Simulation summary

Formula  Space group  Method  Magnitude of the longitudinal piezoelectric coefficient d33 along c [pC/N]
barium gallate (BaGa2O4)  I-4  PBEsol, for one domain at 0 K  0.0
sodium thioarsenate (Na3AsS4)  Pmn21  PBEsol, for one domain at 0 K  20.9
BiCd2VO6  Cmc21  r²SCAN, for one domain at 0 K  3.9